compound; case; method; remark; shortest bond length Ru-Ru [Å]; longest bond length Ru-Ru [Å]; bond length Ru-Cl (to the adsorbate) [Å]
pristine Ru(0001); "surface Ru atom (bonded to 9 Ru, and to Cl of the adsorbate; level with the adsorbate-free surface's top heavy atom; one of 5 alike) beside reacted SiMeCl3 (split into CH3Cl2Si (on Ru) and Cl (on Ru)), coverage 0.99 per nm²"; r2SCAN+rVV10; other products may be lower; 2.58; 2.74; 2.45